DFT results

- Ag8Ga7MoO16 (space group R-3m): HSE06 energy of formation -1.2 eV/atom
- ZnInAsTe (space group R3m): r2SCAN+rVV10 shear modulus 26 GPa, Young's modulus 67 GPa
- AgHgBr3 (space group P21/m): r2SCAN+D4 shear modulus 5 GPa, Young's modulus 13 GPa
- SmBN2 (space group R-3c): r²SCAN bulk modulus 165 GPa
- Ca4Ti4O11 (space group Pm): r²SCAN shear modulus 88 GPa, Young's modulus 223 GPa
- RbAg2In3 (space group Cmcm), neutral missing In atom (V_In), at the In-rich extreme: r²SCAN defect formation energy 1.1 eV
- BaTa6O16 (space group Amm2): mBJ calculated band gap in mBJ 3.62 eV
- beta-tellurium trioxide, (21-31) surface plane: band alignment (HSE06, as a correction to r2SCAN) barrier for electrons from cubic SiC by HSE06 -1.17 eV, barrier for holes from cubic SiC by HSE06 1.96 eV, limiting barrier from cubic SiC by HSE06 at the most stable face -1.17 eV